Computed values

optB88-vdW//rev-vdW-DF2 run on elementary step Al(CH₃)Cl* + * → AlCl* + CH₃* on Rh(100) (remark: this method puts whole depositions too far uphill) finished: ΔE of reaction with adsorbates at infinite separation = -0.37 eV